Calculated properties

[r2SCAN] LaIrGa (Pnma): G-modulus = 20 GPa, Young's modulus of elasticity = 57 GPa
[r2SCAN] triclinic Gd₁₆Ga₈O₃₅ (gadolinium gallium oxide) (#1), neutral gallium vacancy defect, Ga-rich: E_form = 3.22 eV
[an optimally tuned hybrid (PBE-based)] hexagonal indium monotelluride (#187): optimally tuned short-range exact-exchange fraction = 30.4 %, mean-square spread of the Wannier orbital chosen for optimal tuning = 3.67 Å²
[r2SCAN] La2Zr4Ti2N9 (C2/m): E_f = -1.74 eV per atom
[r2SCAN+rVV10] hexagonal KNbTe₂ (potassium niobium telluride) (#194): crystallographic density D_x = 5.76 g/cm³, signed distance to the hull of all other phases (positive above) = 43 meV atom⁻¹, E_coh = 3.96 eV per atom
[r2SCAN] monoclinic ZnHf₆N₃ (zinc hafnium nitride) (#11): G-modulus = 94 GPa, Young's modulus of elasticity = 237 GPa
[HSE06] orthorhombic Y₂Be₃N₄ (yttrium beryllium nitride) (#69): calculated electronic band gap = 1.74 eV
[HSE06] cubic Cs₂InAlF₆ (cesium indium aluminum fluoride) (#225): calculated lowest direct bandgap = 5.69 eV, calculated energy gap including spin-orbit interaction = 5.31 eV
[r2SCAN] triclinic Zr₃O₃N₂ (#2): V/N = 14.3 A^3/atom
[r2SCAN+rVV10] trigonal K₂Cd₃Te₄ (potassium cadmium telluride) (#164), (101̄0) slab: surface energy γ = 0.33 J m-2
[PBEsol] NaSr4B3N6 (Im-3m): weighted surface energy of the Wulff shape = 0.99 J m-2, equilibrium crystal shape (ECS) flatness = 1, crystal elongation from the Wulff construction = 1, particle sphericity from the Wulff construction = 0.96, energy of formation for a particle 5 nanometres in size = -0.994 eV per atom
[r2SCAN] Sc2Hf3Pt3Cu2Sn5 (C2): V/N = 20.8 A^3/atom
[r2SCAN+rVV10] triclinic As₁₈H₁₆S₂₂ (#2): bulk modulus B_0 = 10 GPa
[r2SCANh] triclinic CaCs₇Te₅F₂₃ (#2): calculated electronic band gap = 2.61 eV
[RPBE] tetragonal LaPtSi (lanthanum platinum silicide) (#109), (112) slab: RPBE E_ad(CH₃) = 0.38 eV
[r2SCAN] orthorhombic PmBO₃ (#62): E_f = -3.32 eV per atom